Simulation summary

| Crystal | Symmetry | System | Functional | Computed direct band gap [eV] |
|---|---|---|---|---|
| C2F4 | P21/c | at 4 GPa | revTPSS | 5.529 |